Simulation summary

r2SCAN ΔSCF run on MIM structure with a monoclinic HfO₂(010) dielectric and TiN(001) electrodes, N atom (bonded to 4 Ti at 2.05 to 2.10 Å and 1 La at 2.52 Å; bonded to the added La; in the electrode's outer plane) at La on Ti's site (1.0 Å outside the electrode's outer plane) in a stack (remark: atoms' shifts narrowly missed their lab check; one small model of the interface; the stack has a lower, rebuilt form; includes a wider rearrangement of the stack) finished: N 1s core-level shift relative to the same atom in the defect-free structure = -0.43 eV
PBE0-D3(BJ)/SMD//B3LYP-D4 run on aqueous cleavage of the Si-H bond of Si-H at a corner of a ten-atom cage cut from silicon and capped with H, as on a (111) face (a cluster model of silicon) by water (helped by H3PO4), 3 extra explicit H2O, [etchant] = 1 M, associative pathway (remark: this method missed its lab check) finished: ΔG of the reactant complex vs. separated reactants (25 °C) = 21.4 kJ/mol, ΔG of the adduct intermediate with respect to the separate reactants at 25 °C = 139.3 kJ/mol, G_rel of TS2 (Si-H scission, 2 H transfers, T = 25 °C, isolated reactants as zero) = 142.1 kJ/mol, free energy of the product complex with respect to the isolated reactants at 25 °C = -12.3 kJ/mol
ωB97X-D3(BJ) run on reactant complex of the gas-phase silylation Cu(acac)2 + SiHCl3 → Cu(SiCl3)(acac) + Hacac, doublet; Hacac: acetylacetone (enol), acac: acetylacetonate finished: ΔS(298 K, 1 bar) relative to separated reactants = -152.3 J/(mol K), total Hirshfeld charge of the reactant 1 fragment = -0.01 e, net spin population on the first reactant fragment = 1.01
r2SCAN with semicore states run on non-crystalline Ga-Zn oxide of metal composition Ga:Zn = 1:2, O atom (bonded to 2 Ga and 1 Zn at 1.87 to 2.11 Å), undefected host, quenched structure no. 4 (remark: such values missed their lab check; a learned potential made the glass) finished: ¹⁷O quadrupolar coupling constant C_Q = 4.91 MHz
HSE06 run on carbon (Fd3̄m, cubic), Agᵢ, chemical potentials referenced to the elemental phases (remark: a lower state may be missing; not checked against measurements) finished: formation energy E_f of the defect with charge +1 for a Fermi level at the top of the valence band = 22.87 eV
ωB97X-D3(BJ) run on gas-phase reaction CoCp2 + Si(OH)3(Si(OH)3) → Co(Si(OH)3)Cp + Si(OH)3(cyclo[CHCHCHCHCH]), second reactant: a molecular model of an oxygen vacancy, which is an Si-Si bond; surface modeled: silica (remark: a ground state's spin is unsure) finished: Co–Si internuclear separation for the new bond in the first-listed product = 2.36 Å, Mayer bond index for the Co-Si bond formed in the first product = 0.95, Hirshfeld partial charge on the Co atom of the first product = 0.26 e
HSE06 run on monoclinic gallium oxide, Ca_Ga, 4i Wyckoff site, 6 O neighbours, mean distance 2.00 Å (remark: the host's gap may be too narrow; not checked against measurements) finished: charge-state transition level (-/+) referenced to the VBM = 0.89 eV, charge-state transition level (-/+) under the CBM = 3.31 eV
HSE06 on r2SCAN geometries run on non-crystalline In-Zn oxide of metal composition In:Zn = 5:1, In atom (bonded to 6 O; 3.01 Å from the defect) at interstitial H (charge -1; as H on metal; nearest metals In at 1.9 Å, In at 1.9 Å, In at 2.3 Å, In at 3.0 Å and Zn at 3.6 Å) (remark: such values missed their lab check, which had only other elements; a learned potential made the glass; usually not the lowest form at this charge) finished: ¹¹⁵In NQCC (C_Q) = -161 MHz